* H/Si(110) (initially one H atop each surface Si) with 0.8 × 10¹⁴ cm⁻² of added HCl, recoil ejection of Cl from the surface, Cl knocked outward at 0° to the surface normal, starting 0.85 Å below the highest atom, 1 Cl-Si bond to the substrate, 1.25 nm² supercell at 0 K: r2SCAN meta-GGA bond length d_Cl–Si to the substrate before the impulse 2.09 Å, Bader charge on the kicked Cl atom before the kick -0.75 e